cubic TiCrMn₂ (Fm-3m) by r2SCAN → volume magnetization μ_0M 0.20 T, spin polarization of the density of states at the Fermi level -29 %
tetragonal LaPdAuAl₂ (P4/nmm) by r2SCAN → electric field gradient V_zz at La 5.85 ×10²¹ V/m², electric field gradient asymmetry η at the lanthanum nucleus 0.00, La quadrupolar coupling constant C_Q (absolute value) 29.2 MHz, maximum lanthanum nuclear quadrupole resonance (NQR) frequency 6.25 MHz
orthorhombic Zr₃TiBi₄ (Pmmn) by r2SCAN+rVV10 → mean Bader effective charge Q_B of Zr 1.20 e, mean Bader effective charge Q_B of Ti 1.08 e, mean Bader effective charge Q_B of Bi -1.17 e
orthorhombic Ba₄Pt₃Ag (Pmm2) by r2SCAN → mean Bader effective charge Q_B of Ba 1.21 e, mean Bader effective charge Q_B of Pt -1.35 e, mean Bader effective charge Q_B of Ag -0.79 e
triclinic C₁₀H₁₆Cu₃N₁₀Zn (P-1) by HSE06 → calculated smallest valence-to-conduction band separation at the same k-point 3.75 eV
triclinic ZnCo₂SbO₆ (P1) by r2SCAN+U shifted to the HSE06 gap → refractive index extrapolated to infinite wavelength 2.13, electronic dielectric constant 4.56, refractive index at 589 nm 2.23, long-wavelength Δn 0.288, double refraction for 589 nm light 0.372, ν_d 13
orthorhombic Hf₂TiIn₃ (Cmmm) by r2SCAN → electronic density of states at the Fermi level N(E_F) 0.51 per eV per atom
Bi2ScGaO6 (P21/c) by r2SCAN → ΔH_f -2.08 eV atom⁻¹
orthorhombic Li₄UF₈ (Pnma) by r2SCAN+U shifted to the HSE06 gap → index of refraction along a at a wavelength of 589 nm 1.51, n_b(589 nm) 1.52, refractive index along the c axis at 589 nm 1.50
rhombohedral Mn₂RuN (R3m) by r2SCAN → bulk modulus B_0 169 GPa
monoclinic Ag₂Ga₂TeS₃ (C2) by r2SCAN → m_h at 30° to the (001) plane normal 0.40 m₀, hole mass along the b-axis 1.1 m₀, m_h* (30° from a) 2.0 m₀
tetragonal Ba₅Pd₂Sn (I4/mcm) by r2SCAN → closest Pd–Pd contact distance 2.89 Å, d_NN(Ba–Pd) 3.36 Å, d_NN(Ba–Sn) 3.70 Å
monoclinic InUI₆ (C2/m) by r2SCAN+rVV10 → average Bader volume per In atom 18.9 Å^3, average Bader volume per U atom 23.3 Å^3, average Bader volume per I atom 48.3 Å^3
cubic Yb₃Ni₆Si₂ (Im-3m) by r2SCAN → number of electrons in occupied 3p states per Si atom 3.0, occupied Si 3p band center relative to the Fermi level -3.91 eV
cubic K₃SbS₃ (P2₁3) by r2SCAN+rVV10 → pressure derivative of the band gap 3.5 meV/GPa, calculated V(dE_g/dV) -0.07 eV, calculated direct-gap volume deformation potential a_V -0.05 eV, bulk modulus B 19.4 GPa
orthorhombic LaSF (Pnma) by r2SCAN → mean Bader effective charge Q_B of La 2.11 e, mean Bader effective charge Q_B of S -1.29 e, mean Bader effective charge Q_B of F -0.82 e
HfTaV4 (F-43m) by r2SCAN → mean Bader effective charge Q_B of Hf 1.11 e, mean Bader effective charge Q_B of Ta -0.13 e, mean Bader effective charge Q_B of V -0.24 e
tetragonal ZrTaIr₆ (P4/mmm) by r2SCAN → density of states at the Fermi level with spin-orbit coupling 0.47 per eV per atom, cohesive energy with SOC 7.21 eV atom⁻¹
monoclinic CoRhF₆ (C2) by r2SCAN+U → G 36.7 GPa, Young's modulus 93.7 GPa, transverse contraction ratio 0.28, mass density 4.87 g/cm^3, bulk modulus B 68.7 GPa, universal anisotropy index A^U 0.66
trigonal RbCrOsO₆ (P312) by r2SCAN → number of electrons in occupied 2p states per O atom 4.8, normalized first moment of the occupied O 2p projected density of states about the VBM -3.80 eV
Fe4CoRhSi2 (P-4m2) by r2SCAN → interband part of Im ε(ω) at a photon energy of 0.5 eV 33, interband part of Im ε(ω) at a photon energy of 0.75 eV 18, interband part of Im ε(ω) at a photon energy of 1 eV 14, interband part of Im ε(ω) at a photon energy of 1.25 eV 23, interband part of Im ε(ω) at a photon energy of 1.5 eV 28, interband part of Im ε(ω) at a photon energy of 2 eV 29
orthorhombic Au₄AtCl₃ (Cmm2) by r2SCAN+rVV10 → conduction-band mass along the layers 0.76 m₀, electron density-of-states effective mass 0.87 m₀, effective conduction band density of states (300 K) 2e+19 per cm³, ΔE to next CB 0.73 eV, hole mass 0.63 m₀, effective hole mass in the layer plane 0.43 m₀
MgS (Pmmn) by r2SCAN → m_h* along a 0.86 m₀, hole eff. mass (c direction) 6.0 m₀, hole mass along the b-axis 13 m₀
trigonal Ce₂TeS₂ (P-3m1) by r2SCAN+rVV10 → absolute local spin moment on Ce including SOC 0.98 Bohr magnetons